First-principles data

| Formula | Space group | System | Method | Result |
|---|---|---|---|---|
| Au4BeS6 | No. 166 | - | PBE | lattice constant a 7.529 Å; lattice constant c 15.97 Å; density 6.287 g/cm³; mean distance to the nearest neighbour 2.403 Å |
| CuSbBiS | No. 129 | at 3 GPa | r²SCAN | lattice constant a 4.499 Å; lattice constant c 8.690 Å; density 8.050 g/cm³; mean distance to the nearest neighbour 2.673 Å; mean distance from the Cu site to its 4 nearest neighbours 2.683 Å |
| NbPI | No. 156 | - | PBE+D3(BJ) | lattice constant a 3.526 Å; lattice constant c 6.087 Å; density 6.354 g/cm³; mean distance to the nearest neighbour 2.606 Å |
| Al7Cu3Co4 | No. 156 | under uniaxial strain of +0.8% in the [11-20] direction | PBE | lattice constant a 2.748 Å; lattice constant c 28.19 Å; density 5.509 g/cm³; mean distance to the nearest neighbour 2.470 Å; shortest distance from Al to its first shell of neighbours 2.428 Å; longest distance from Al to its first shell of neighbours 2.856 Å |